First-principles data

| Compound | Symmetry | Case | Method | Remark | Result |
|---|---|---|---|---|---|
| Sr2Zn3O5(010) slab | Immm, no. 71 | 4.2 Å slab | HSE12s | doubtful: it includes the strain energy of another functional's geometry | specific surface energy 0.74 J m-2 |
| MnFeGe | P-62m, no. 189 | V_Ge⁰ center (next to 6 Fe and 3 Mn), supercell of 27 atoms | HSE06 | - | DOS near E_F (about ±0.4 eV) 0.299 states/eV per atom; degree of spin polarisation around E_F -22.75 %; net spin magnetic moment per cell 53.66 μ_B; largest local spin magnetic moment μ_spin 3.681 μ_B |
| MoBr3 | Pmmn, no. 59 | Se_Br center (site 1 of 4), 1 out of 24 | r2SCAN+rVV10 | - | net spin magnetic moment per cell 1 μ_B; largest local spin magnetic moment μ_spin 2.028 μ_B |
| HgZnS2 | - | film with its surfaces parallel to the (110) planes, ~8 Å thick, indexed on the ordered crystal's axes | N12-SX | - | CBM depth below vacuum 3.76 eV |
| Fe7Co | P4/mmm | - | r2SCAN | - | DOS near E_F (about ±0.4 eV) 0.626 states/eV per atom; degree of spin polarisation around E_F -39.08 %; largest local spin magnetic moment μ_spin 2.652 μ_B |
| Bi2OS2 | Cmc21, no. 36 | V_S⁰ center (3-fold site), 30-atom supercell, referenced to the pure elements | MACE-MPA-0 (machine-learned potential) | doubtful: it relaxed to a cell whose proportions differ from the given one's by over 8% | formation energy 1.70 eV |
| MoPd5 | - | (10-10) film, about 8 Å thick ({11-20} on the underlying hexagonal axes), with Ag for the outermost Pd | r2SCAN | - | DOS near E_F (about ±0.2 eV) 0.840 states/eV per atom |
| CdAl4As4Se | R3m, no. 160 | - | MACE-MPA-0 (machine-learned potential) | - | E_form -0.50 eV/atom |